* Mg3TiRh4 (P4/mmm, tetragonal): r2SCAN (remark: without LO-TO splitting) highest phonon wavenumber at q = 0 (without LO–TO splitting) 347 cm-1